{"compound": "Pm-3m PrCd(100)/P-4m2 AlInAs2(001) [zincblende (100)]", "method": "r2SCAN+rVV10", "d_min (film–substrate) [Å]": 2.80, "interface dipole (ID) [eV]": -1.01}